ordered Hf0.375Ti0.625N (#166), oxygen at the nitrogen position (O_N) (site 3 of 4), 4.17% O doping by r2SCAN meta-GGA → lattice constant a 3.080 Å, lattice constant c 60.34 Å, mean distance from the doped site to its 6 nearest neighbours 2.296 Å, change in volume per atom 0.249 %
WAl (#227), (110) slab, film thickness 8.8 Å by HSE06 hybrid DFT → density of states within about 0.2 eV of the Fermi level 0.414 states/eV per atom
ScNi2P2 (#164), niobium at the scandium position (Nb_Sc), 1-in-6 replacement by HSE06 hybrid DFT → density of states within about 0.4 eV of the Fermi level 0.517 states/eV per atom
FeTa2S6 (#8) by rVV10 (remark: doubtful) → hole mass (harmonic mean over directions) 1.947 m_e
Mg3Cd2ZnS6 (P3m1), neutral H interstitial, 48-atom cell, from the pure elements by DFT (PBEsol) → formation energy 2.07 eV
In2Al4P3As3 (#156), germanium at the indium position (Ge_In) (next to 3 As and 1 P), 1-in-8 replacement by DFT (PBEsol) → substitution energy 0.80 eV
Co5RhNi5 (#1) by HSE06 hybrid DFT (remark: doubtful: it includes the strain energy of another functional's geometry) → formation energy -0.09 eV/atom
Au3Cu (#47), (110) slab, film thickness 4.1 Å by EAM (force field) → surface energy 1.48 J/m2